First-principles data

Within r2SCAN meta-GGA, an Al substitutional on Ge (site 4 of 5) in Ge$_5$Si$_2$C in Pm, #6 (2.5% Al) is found to have a density of states within about 0.4 eV of the Fermi level of 0.112 states/eV per atom.
A Pd substitutional on Ni in BaNi$_2$Cu$_3$ intermetallic in Cmcm, #63 (1 in 8) was studied in HSE06 hybrid DFT, where its density of states within about 0.4 eV of the Fermi level equals 0.381 states/eV per atom.
Within r2SCAN meta-GGA, Ti3Mn5 in Im-3m is found to have a density of states within about 0.4 eV of the Fermi level of 0.821 states/eV per atom.
Within r2SCAN meta-GGA, a neutral Au vacancy in PdNiAuIn intermetallic in Pmmm, #47 (32-atom cell) is found to have a density of states within about 0.4 eV of the Fermi level of 0.489 states/eV per atom.
Within HSE06 hybrid DFT, an In substitutional on Sn in nickel tin antimonide NiSnSb in R$\bar{3}$m, #166 (25% In) is found to have a density of states within about 0.4 eV of the Fermi level of 0.368 states/eV per atom.
Within SOGGA, Ti$_6$Ru$_4$CuRh intermetallic in I4/mmm, #139 is found to have a density of states within about 0.4 eV of the Fermi level of 0.580 states/eV per atom and an energy of mixing from Ti3Ru2Cu and Ti3Ru2Rh in the P4/mmm structure of -3.386 meV/atom.
Pt substituting for Au in AuCu in Pm-3m (1 in 16) was studied in r²SCAN+SOC, where its density of states within about 0.4 eV of the Fermi level equals 0.287 states/eV per atom.
A neutral Ga vacancy in Sc$_3$ZnGa$_2$ intermetallic in P4/mmm, #123 (24-atom cell) was studied in DFT (PBEsol), where its density of states within about 0.4 eV of the Fermi level equals 0.690 states/eV per atom.
Neutral antisite vanadium on the Mn sublattice in V$_6$MnIn intermetallic in Pm$\bar{3}$, #200 (32-atom cell) was studied in HSE12s, where its density of states within about 0.4 eV of the Fermi level equals 0.829 states/eV per atom.
An Al substitutional on Si (4-fold site) in ruthenium palladium silicide RuPdSi$_4$ in R$\bar{3}$m, #166 (25% Al) was studied in r2SCAN meta-GGA, where its density of states within about 0.4 eV of the Fermi level equals 0.458 states/eV per atom.
the tantalum niobium tungsten silicide TaNbWSi$_6$ in Fmm2, #42 was studied in r²SCAN+SOC, where its density of states within about 0.4 eV of the Fermi level equals 0.238 states/eV per atom.
Within PBEsol+D3(BJ), Al$_2$Ga$_2$Se$_3$S$_2$ in Cm, #8 is found to have a density of states within about 0.4 eV of the Fermi level of 0.211 states/eV per atom.
A neutral N vacancy in LaNi$_2$GeN in C2/c, #15 (30-atom cell) was studied in HSE06 hybrid DFT, where its density of states within about 0.4 eV of the Fermi level equals 0.364 states/eV per atom.
A neutral Cu vacancy (next to 4 Cu, 1 Ni and 7 Pt) in Pt$_5$NiCu$_6$ intermetallic in Immm, #71 (36-atom cell) was studied in r2SCAN meta-GGA, where its density of states within about 0.4 eV of the Fermi level equals 0.858 states/eV per atom, its spin polarisation near the Fermi level equals -19.59 %, its net spin moment of the cell equals 3.675 μB and its largest spin moment on one atom equals 0.996 μB.
Within r²SCAN+rVV10, Be$_{17}$Zr$_2$ intermetallic in R$\bar{3}$m, #166 is found to have a density of states within about 0.4 eV of the Fermi level of 0.153 states/eV per atom.
Within r²SCAN+SOC, the barium rhodium germanide Ba$_2$Rh$_5$Ge$_4$ in Fmmm, #69 is found to have a density of states within about 0.4 eV of the Fermi level of 0.408 states/eV per atom.